Calculated properties

1. α-cristobalite SiO2(101) with 4.9 single silanols per nm², band of the symmetric C-H stretch of CH2 bonded to two C (mixed with the C-H stretch of CH bonded to two C and Ir; the higher in wavenumber of 2 such; 2 modes per cell) at the reacting site after the step O-H* + Ir(EtCp)(cod) → O-Ir(cod)* + EtCpH (cod = 1,5-cyclooctadiene), 1.6 nm² cell: PBEsol (remark: such values missed their lab check in r2SCAN+rVV10; another conformer than in r2SCAN+rVV10; the product may have lower forms) harmonic vibrational frequency (intensity-weighted average) 2960 cm-1